Computed values

## amorphous aluminum silicon boron oxynitride (Al0.74Si0.18B0.08O0.897N0.462)
r2SCAN+rVV10 results
remark: a learned potential made the glass
longitudinal sound velocity: 8.34 km/s
shear sound velocity: 4.67 km/s

## amorphous aluminum boron silicon oxynitride (Al0.49B0.39Si0.12O0.863N0.465)
r2SCAN+rVV10 results
remark: a learned potential made the glass
longitudinal sound velocity: 8.32 km/s
shear sound velocity: 4.59 km/s

## a-Si0.74B0.26O1.87
r2SCAN+rVV10 results
remark: a learned potential made the glass; the cells have voids
longitudinal sound velocity: 5.39 km/s
shear sound velocity: 3.20 km/s

## amorphous silicon calcium boron oxynitride (Si0.62Ca0.26B0.12O0.823N0.572)
r2SCAN+rVV10 results
remark: a learned potential made the glass
longitudinal sound velocity: 6.85 km/s
shear sound velocity: 3.85 km/s

## a-Si0.62B0.26Li0.12O1.69
r2SCAN+rVV10 results
remark: a learned potential made the glass
longitudinal sound velocity: 5.43 km/s
shear sound velocity: 3.28 km/s

## a-Si0.51B0.27Ca0.22O1.65
r2SCAN+rVV10 results
remark: a learned potential made the glass
longitudinal sound velocity: 5.34 km/s
shear sound velocity: 3.00 km/s

## amorphous Si71B21Ca8 oxide
r2SCAN+rVV10 results
remark: a learned potential made the glass; the cells have voids
longitudinal sound velocity: 5.16 km/s
shear sound velocity: 3.10 km/s

## a-Si0.57B0.23La0.2O1.78
r2SCAN+rVV10 results
remark: a learned potential made the glass
longitudinal sound velocity: 4.69 km/s
shear sound velocity: 2.61 km/s

## a-Al0.38B0.37Si0.25O1.63
r2SCAN+rVV10 results
remark: a learned potential made the glass
longitudinal sound velocity: 5.58 km/s
shear sound velocity: 3.32 km/s

## amorphous silicon boron aluminum oxynitride (Si0.6B0.22Al0.18O0.881N0.612)
r2SCAN+rVV10 results
remark: a learned potential made the glass
longitudinal sound velocity: 7.89 km/s
shear sound velocity: 4.50 km/s

## a-B0.56La0.37Si0.07O1.53
r2SCAN+rVV10 results
remark: a learned potential made the glass
longitudinal sound velocity: 4.68 km/s
shear sound velocity: 2.37 km/s

## amorphous silicon boron oxynitride (Si0.9B0.1O1.807N0.095)
r2SCAN+rVV10 results
remark: a learned potential made the glass
longitudinal sound velocity: 6.22 km/s
shear sound velocity: 3.72 km/s